Calculated properties

tetragonal NbWReC [P4/nmm] / r2SCAN / shear modulus of elasticity: 191 GPa / Young's modulus: 480 GPa